clean β-Ga$_2$O$_3$(010) surface, reaction GaCl3(DME)* + 3 H* (on O) → Ga vacancy holding 3 H + GaCl3(DME)(g) (DME = 1,2-dimethoxyethane) at a top Ga atom (originally bonded to 3 O), periodic surface cell, 1.37 nm² in area by r2SCAN+rVV10 (remark: not checked against measurements; a state may be metastable; the surface is metastable, as it has a lower form) => E$_{des}$(etch product) 3.80 eV
[TiO(C$_2$H$_4$NO$_2$)$_2$(OH)]⁻ in aqueous solution, distorted octahedral, singlet, ligand bound by 2 amine N and 2 carboxyl O; ligand, in any protonation state: glycinate by ωB97M-V/SMD//B3LYP-D4 with no outer waters => energy of the highest occupied molecular orbital -9.852 eV, LUMO energy (may be a diffuse state) 0.782 eV, gas-to-solution transfer energy (continuum solvent model) -350.5 kJ mol⁻¹, dipole moment relative to the centre of mass 16.97 D